{"formula": "intermetallic CrRh₄CuGa₂", "sg": "No. 123", "case": "at 5 GPa", "xc": "HSE06", "density of electronic states g(E) within roughly 0.4 eV on either side of the Fermi level [states/eV per atom]": 0.260, "maximum local spin moment [μ_B]": 2.985}
{"formula": "ScNbAl4", "sg": "F-43m", "xc": "optB88-vdW", "remark": "without LO-TO splitting", "highest-frequency Γ mode without LO–TO splitting [cm^-1]": 506}
{"formula": "Sr2YBiO6", "sg": "C2/m", "xc": "r2SCAN", "lowest q = 0 optical phonon frequency ν_opt (minus sign if imaginary) [cm^-1]": 71.60, "direction-averaged optical dielectric constant": 4.134, "polarization-averaged long-wavelength refractive index": 2.033}
{"formula": "LiScSe₂ (lithium scandium selenide)", "sg": "No. 166", "xc": "r2SCAN", "unit cell dimension a [angstrom]": 3.858, "unit-cell edge length c [angstrom]": 19.16, "density ρ [g/cm³]": 4.233, "avg. NN distance r_NN [angstrom]": 2.727}
{"formula": "In2GeS", "sg": "R-3m", "xc": "r2SCAN", "density ρ [g/cm³]": 6.164, "avg. NN distance r_NN [angstrom]": 2.820, "unit cell dimension a [angstrom]": 3.914, "unit-cell edge length c [angstrom]": 20.37, "mean distance between the indium site and the 6 closest atoms [angstrom]": 2.826}
{"formula": "LaHfP₂ (lanthanum hafnium phosphide)", "sg": "No. 166", "xc": "PBEsol", "bulk elastic modulus [GPa]": 111}
{"formula": "intermetallic CoPd₇", "sg": "No. 225", "xc": "PET-OMat-S (machine-learned potential)", "average volume per atom [Å^3/atom]": 15}
{"formula": "B2 Ba1 O6 Sc1", "sg": "No. 148", "xc": "PBEsol+U", "calculated bandgap energy [eV]": 0.0}
{"formula": "ordered Hg₀.₅Cd₀.₂₅Zn₀.₂₅Te", "sg": "No. 82", "xc": "r2SCAN", "average volume per atom [Å^3/atom]": 34}
{"formula": "intermetallic TaMo₅", "sg": "No. 65", "case": "at 15 GPa", "xc": "OFR2", "density of electronic states g(E) within roughly 0.2 eV on either side of the Fermi level [states/eV per atom]": 0.485}
{"formula": "In₄BiSb₃ (indium bismuth antimonide)", "sg": "No. 107", "case": "at 1.5 GPa", "xc": "r2SCAN", "calculated bandgap energy [eV]": 0.0}
{"formula": "Ga3 P1 Sb2", "sg": "No. 156", "xc": "r2SCAN+D3(BJ)", "density of electronic states g(E) within roughly 0.2 eV on either side of the Fermi level [states/eV per atom]": 0.031}
{"formula": "Cs1 F6 I1", "sg": "No. 148", "xc": "PET-MAD-S 1.6 (machine-learned potential)", "single-crystal elastic constant C44 [GPa]": 4.74, "VRH Poisson's ratio": 0.240, "longitudinal acoustic velocity (polycrystalline average) [km/s]": 2.477, "isotropic aggregate V_S [km/s]": 1.448, "elastic Debye temperature θ_D [K]": 179.9}
{"formula": "Be₃CdTe₄ (beryllium cadmium telluride)", "sg": "No. 215", "xc": "PET-OMAD-S (machine-learned potential)", "lowest q = 0 optical phonon frequency ν_opt (minus sign if imaginary) [cm^-1]": 64.41}
{"formula": "intermetallic Co₄Ir₂Ni₃", "sg": "No. 12", "xc": "LDA", "density of electronic states g(E) within roughly 0.4 eV on either side of the Fermi level [states/eV per atom]": 1.667, "spin polarization near the Fermi level [%]": -6.45, "maximum local spin moment [μ_B]": 0.470}
{"formula": "CsYCdI₆ (cesium yttrium cadmium iodide)", "sg": "No. 149", "xc": "PBEsol", "electron band mass [m_e]": 0.64}